First-principles data

formula & symmetry & case & functional & result \\
\hline
MgZnO2 (magnesium zinc oxide) & C2/m & (010) facet, 7.5 Å thick layer & PBEsol & ionization energy 4.82 eV \\
MgCdZn2O4 (magnesium cadmium zinc oxide) & P3m1 & - & PBE & hole conductivity effective mass (directional harmonic mean) 0.666 mₑ; Hill-averaged shear modulus GH 32.27 GPa; VRH-averaged elastic modulus E 88.54 GPa; stiffness matrix element C11 159.0 GPa; stiffness matrix element C12 90.20 GPa \\